DFT results

Crystal & System & Functional & Remark & ΔE_f [eV] \\
\hline
sylvanite AgAuTe4 & neutral Te-site vacancy (V_Te) (4-fold site), 24 atoms per supercell, pure elements as reference & PBEsol+D3(BJ) & doubtful: it includes the strain energy of another functional's geometry & 1.74 \\